First-principles data

With transition-state theory on rev-vdW-DF2//r2SCAN+rVV10, we obtain for the reaction Ta(NMe2)5 → Ta(NMe2)4* + NMe2* (with one of the surface's OH pulled off it and onto the Ta, so that the unit has no bond to the surface; Ta(NMe2)5 = pentakis(dimethylamido)tantalum) on a-HfO2 (6.7 OH/nm²) (in-plane cell area 1.19 nm², pressure of the gas 10 Pa) (remark: this method missed its lab check on sticking probabilities; a lower, reacted state exists; a product has no bond to the surface, and might desorb; crowded by its periodic images; one patch of a glass that a learned potential made; the product can fall back, so it assumes a further step that takes 1 s; with estimated vibrations) a log10 of the net rate per site in s⁻¹ at 150 °C, ignoring competing reactions of -8.4, a log10 of the net rate per site in s⁻¹ at 250 °C, ignoring competing reactions of -9.9, a log10 of the net rate per site in s⁻¹ at 350 °C, ignoring competing reactions of -11.0 and a log10 of the net rate per site in s⁻¹ at 450 °C, ignoring competing reactions of -11.7.
Calculations on the reaction N-H* + Ru(EtCp)2 → N-Ru(EtCp)* + EtCpH (Ru(EtCp)2 = bis(ethylcyclopentadienyl)ruthenium) at a full inhibitor layer of hexafluoroacetylacetone (enol) (bound by Hhfac + NH2* → C5HO2F6* + NH3; 1.7 per nm²) on a-Si3N4 with 4.3 NH2/nm² and 4.3 NH/nm² (in-plane cell area 1.16 nm², pressure of the gas 10 Pa) with transition-state theory on HSE06-D3(BJ)//r2SCAN+rVV10 (remark: not checked against measurements; its edge-sharing tetrahedra may be unusually reactive; one patch of a glass that a learned potential made; the slab has a lower form; with estimated vibrations) yield a log10 of the net rate per site in s⁻¹ at 150 °C, ignoring competing reactions of -36.8, a log10 of the net rate per site in s⁻¹ at 250 °C, ignoring competing reactions of -29.2 and a log10 of the net rate per site in s⁻¹ at 350 °C, ignoring competing reactions of -24.4.
Calculations on the reaction Ru(EtCp)(dmpd) → C14H19Ru* + H* (by C-H scission; Ru(EtCp)(dmpd) = (2,4-dimethylpentadienyl)(ethylcyclopentadienyl)ruthenium) on bare Cu(111) surface (in-plane cell area 0.88 nm², pressure of the gas 10 Pa) with transition-state theory on r2SCAN+rVV10 (remark: this method missed its lab check on sticking probabilities; assumes that the H is carried off; crowded by its periodic images) yield a log10 of the net rate per site in s⁻¹ at 150 °C, ignoring competing reactions of 1.3, a log10 of the net rate per site in s⁻¹ at 250 °C, ignoring competing reactions of 1.0, a log10 of the net rate per site in s⁻¹ at 350 °C, ignoring competing reactions of 0.7 and a log10 of the net rate per site in s⁻¹ at 450 °C, ignoring competing reactions of 0.6.
Calculations on the reaction Mo(PhEt)2 → Mo(PhEt)* + PhEt* (Mo(PhEt)2 = bis(ethylbenzene)molybdenum) at a full inhibitor layer of acetylacetone (enol) (bound by Hacac → C5H7O2* + ½ H2; 3.3 per nm²), less one molecule per cell, on bare Mo(110) surface (in-plane cell area 1.54 nm², pressure of the gas 10 Pa) with transition-state theory on rev-vdW-DF2//r2SCAN+rVV10 (remark: not checked against measurements; a by-product's leaving isn't counted; a spectator ligand has slipped on or left its metal; from a constrained structure, not a true saddle; other bonds change too; the top may be a constrained point on the way into the layer; with estimated vibrations) yield a log10 of the net rate per site in s⁻¹ at 150 °C, ignoring competing reactions of -29.2, a log10 of the net rate per site in s⁻¹ at 250 °C, ignoring competing reactions of -24.0 and a log10 of the net rate per site in s⁻¹ at 350 °C, ignoring competing reactions of -20.5.
Calculations on the reaction Ru(tmm)(CO)3 → Ru(tmm)(CO)3* (between the inhibitors; Ru(tmm)(CO)3 = tricarbonyl(trimethylenemethane)ruthenium) at a full inhibitor layer of ethanol (bound by EtOH → C2H5O* + ½ H2; 5.7 per nm²), less one molecule per cell, on bare Ru(0001) surface (in-plane cell area 1.57 nm², pressure of the gas 10 Pa) with transition-state theory on optB88-vdW//r2SCAN+rVV10 (remark: not checked against measurements; from a constrained structure, not a true saddle; the inhibitors move aside, over an unknown barrier; the top may be a constrained point on the way into the layer; with estimated vibrations) yield a log10 of the net rate per site in s⁻¹ at 150 °C, ignoring competing reactions of -3.7, a log10 of the net rate per site in s⁻¹ at 250 °C, ignoring competing reactions of -3.3 and a log10 of the net rate per site in s⁻¹ at 350 °C, ignoring competing reactions of -3.3.
Calculations on the reaction O-H* + Mo(NtBu)2(NMe2)2 → O-Mo(NtBu)(NHtBu)(NMe2)2* (Mo(NtBu)2(NMe2)2 = bis(tert-butylimido)bis(dimethylamido)molybdenum) on a-Al2O3 (7.2 OH/nm²) (in-plane cell area 2.22 nm², pressure of the gas 10 Pa) with transition-state theory on optB88-vdW//r2SCAN+rVV10 (remark: r2SCAN+rVV10 missed its lab check on sticking probabilities; a lower path may exist; a proton moves first, over the path's highest saddle; includes a surface proton's move; one patch of a glass that a learned potential made; the product can fall back, so it assumes a further step that takes 1 s; the product is barely a minimum; the slab has a lower form) yield a log10 of the net rate per site in s⁻¹ at 150 °C, ignoring competing reactions of -0.4, a log10 of the net rate per site in s⁻¹ at 250 °C, ignoring competing reactions of -4.2, a log10 of the net rate per site in s⁻¹ at 350 °C, ignoring competing reactions of -6.8 and a log10 of the net rate per site in s⁻¹ at 450 °C, ignoring competing reactions of -8.7.
With transition-state theory on HSE06-D3(BJ)//r2SCAN+rVV10, we obtain for the reaction O-H* + SiH3(nBu) → O-SiH2(nBu)* + H2 (SiH3(nBu) = butylsilane) on methylated amorphous SiO2 (a model of SiOCH), with 2.8 Si-CH3 and 1.4 OH per nm² (1.45 nm² cell, gas at 10 Pa) (remark: r2SCAN+rVV10 missed its lab check on sticking probabilities; one patch of a glass that a learned potential made; the slab may have a lower form) a log10 of the net rate per site in s⁻¹ at 150 °C, ignoring competing reactions of -12.2, a log10 of the net rate per site in s⁻¹ at 250 °C, ignoring competing reactions of -10.2, a log10 of the net rate per site in s⁻¹ at 350 °C, ignoring competing reactions of -8.8 and a log10 of the net rate per site in s⁻¹ at 450 °C, ignoring competing reactions of -7.8.
Calculations on the reaction C2H3O2* + H* → AcOH at a full inhibitor layer of acetic acid (bound by AcOH + OH* → C2H3O2* + H2O; 3.4 per nm²) on OH-terminated a-WO3 (4.1 OH/nm²) as a model for tungsten native oxide (surface cell area 1.46 nm²) with transition-state theory on ωB97M-V//r2SCAN+rVV10 (remark: r2SCAN+rVV10 missed its lab check on layers' densities and losses; a higher saddle may lie on the way; one patch of a glass that a learned potential made; the loss may only thin the layer) yield a log10 of the net rate per site in s⁻¹ at 150 °C, ignoring competing reactions of 0.1, a log10 of the net rate per site in s⁻¹ at 250 °C, ignoring competing reactions of 3.6, a log10 of the net rate per site in s⁻¹ at 350 °C, ignoring competing reactions of 5.7 and a log10 of the net rate per site in s⁻¹ at 450 °C, ignoring competing reactions of 6.9.
Calculations on the reaction Zr(NMe2)4 → C8H23N4Zr* + H* (by C-H scission; Zr(NMe2)4 = tetrakis(dimethylamido)zirconium) at a full inhibitor layer of aniline (bound by aniline → C6H6N* + ½ H2; 2.0 per nm²) on bare W(110) surface (in-plane cell area 1.48 nm², pressure of the gas 10 Pa) with transition-state theory on rev-vdW-DF2//r2SCAN+rVV10 (remark: not checked against measurements; assumes that the H is carried off; its electronic state is in doubt; with estimated vibrations) yield a log10 of the net rate per site in s⁻¹ at 150 °C, ignoring competing reactions of -2.1, a log10 of the net rate per site in s⁻¹ at 250 °C, ignoring competing reactions of -3.1 and a log10 of the net rate per site in s⁻¹ at 350 °C, ignoring competing reactions of -3.7.
Calculations on the reaction [C4H9S]* + Hf(NMe2)4 → NMe2* + [C4H9S]Hf(NMe2)3 (Hf(NMe2)4 = tetrakis(dimethylamido)hafnium) at a full inhibitor layer of butanethiol (bound by BuSH + OH* → C4H9S* + H2O; 2.7 per nm²), less one molecule per cell, on amorphous TiO2 with 4.1 OH per nm² (1.46 nm² cell, gas at 10 Pa) with transition-state theory on r2SCAN+rVV10 (remark: not checked against measurements; no saddle was found; one patch of a glass that a learned potential made; the adsorbed product is only the whole precursor, with a bridging ligand; the products lie above the transition state; with estimated vibrations) yield a log10 of the net rate per site in s⁻¹ at 150 °C, ignoring competing reactions of 1.0, a log10 of the net rate per site in s⁻¹ at 250 °C, ignoring competing reactions of 3.8 and a log10 of the net rate per site in s⁻¹ at 350 °C, ignoring competing reactions of 3.7.
Calculations on the reaction Si-H* + SiH3(NSi2H6) → Si-SiH3* + disilazane on Si(100)-(2×1):H with one H per dimer atom (in-plane cell area 1.18 nm², pressure of the gas 10 Pa) with transition-state theory on r2SCAN+rVV10 (remark: this method missed its lab check on sticking probabilities) yield a log10 of the net rate per site in s⁻¹ at 150 °C, ignoring competing reactions of -17.3, a log10 of the net rate per site in s⁻¹ at 250 °C, ignoring competing reactions of -14.2, a log10 of the net rate per site in s⁻¹ at 350 °C, ignoring competing reactions of -12.0 and a log10 of the net rate per site in s⁻¹ at 450 °C, ignoring competing reactions of -10.5.
With transition-state theory on r2SCAN+rVV10, we obtain for the reaction O-H* + HfCpCl3 → O-HfCl3* + CpH (HfCpCl3 = trichloro(cyclopentadienyl)hafnium) on TiN(111) with a full monolayer of O at the next-layer N lattice sites and 1/3 ML H bonded to O (in-plane cell area 0.93 nm², pressure of the gas 10 Pa) (remark: this method missed its lab check on sticking probabilities; with estimated vibrations) a log10 of the net rate per site in s⁻¹ at 150 °C, ignoring competing reactions of -2.4, a log10 of the net rate per site in s⁻¹ at 250 °C, ignoring competing reactions of -2.3, a log10 of the net rate per site in s⁻¹ at 350 °C, ignoring competing reactions of -2.2 and a log10 of the net rate per site in s⁻¹ at 450 °C, ignoring competing reactions of -2.2.